Calculated properties

crystal, symmetry, system, theory, remark, result
Ta3Hf2Si4, "P2_1/c, no. 14", "V_{Si}⁰ defect (next to 3 Hf, 1 Si and 5 Ta), supercell of 36 atoms", PBEsol, -, density of states within about 0.4 eV of the Fermi level 0.309 states/eV per atom
Ag2Zn10Cu12Au3, "Fmm2, no. 42", pair arrangement: intermediate, HISS, doubtful: it includes the strain energy of another functional's geometry, interaction energy of the pair (negative for attraction) -0.115 eV
In8Au4TiZr3, "I4/mmm, no. 139", -, PBEsol, -, density of states within about 0.4 eV of the Fermi level 0.448 states/eV per atom; energy of mixing from TiAuIn2 and ZrAuIn2 in the P4/mmm structure 4.020 meV/atom
(001)-oriented WYN3 surface, "Cmcm, no. 63", 6.0 Å thick, r2SCAN, -, calculated smallest direct gap 2.981 eV